Calculated properties

Compound; Space group; System; Functional; Formation energy from the elements [eV/atom]; experimental value
orthorhombic LiVO(PO4); -; -; r2SCAN meta-GGA; -2.58; -
Rb2CuInBr6; Fm-3m; -; r²SCAN+rVV10; -1.28; -
tetragonal SrTiO3; I4/mcm; -; r²SCANh; -3.48; SrTiO3 (Pm-3m): formation enthalpy = -398.9 kcal/mol
Ba4In2O5Cl4; P4/mmm; -; r2SCAN meta-GGA; -2.56; -
BeSiN2; P-3m1; -; r²SCAN+rVV10; -1.25; -
Pr3Tm3AuBi2; P-62m; -; r2SCAN meta-GGA; -0.80; -
ZrTi4N5; C2/m; -; r2SCAN meta-GGA; -1.91; -
ScBe4C2N; P-3m1; -; r2SCAN meta-GGA; -0.40; -
BiCu3O2(SeO3)2Cl; Pmmn; -; r²SCAN+rVV10; -0.97; -
ZrNH; R-3m; -; r2SCAN meta-GGA; -1.24; -
double perovskite Sr2AlTaO6; Fm-3m; -; DFT (PBE); -3.06; -
Na2CrCl4; P2_1/c; -; r2SCAN meta-GGA; -1.79; -
Cs2Rh3Te4; Fmmm; -; DFT (PBE); -0.48; -
Zr5MnSn3; P63/mcm; -; r2SCAN meta-GGA; -0.49; -
D019 Fe3Ge; P6_3/mmc; -; DFT (PBE); -0.09; -
LaCe2I2Br5; I4/mmm; -; HSE06 hybrid DFT; -1.93; -
Pd3Pt3Sn2Si; P-62m; no spin; r2SCAN meta-GGA; -0.60; -
K4BaI5; P4/nmm; -; r2SCAN meta-GGA; -1.67; -
MgBe2(PO4)2; P-4; -; HSE06 hybrid DFT; -2.62; -
CsTcH8; C2/m; -; r2SCAN meta-GGA; -0.12; -
SrZrTeO6; P312; -; r2SCAN meta-GGA; -2.53; -
Ca2Fe2O7; Fd-3m; -; r²SCAN+U; -1.88; -
Li3VO4; P-43m; -; r2SCAN meta-GGA; -2.30; -
KSrTiOsO6; Fddd; -; HSE06 hybrid DFT; -2.27; -
Tm2Pd2Pb; P4/mbm; -; DFT (PBE); -0.84; -
LaB3O6; Cc; -; HSE06 hybrid DFT; -2.82; -
cubic RbSnBr3; -; -; r²SCAN+rVV10; -1.27; -
RbNaCu6S4; Cm; -; r2SCAN meta-GGA; -0.54; -
LiScSn; P6_3/mmc; -; DFT (PBE); -0.58; -
W2IrB6; C2/m; non-spin-polarized; r2SCAN meta-GGA; -0.28; -
WMo3O8; P1; -; r2SCAN meta-GGA; -2.12; -
MnNiAs; P-62m; -; DFT (PBE); -0.24; -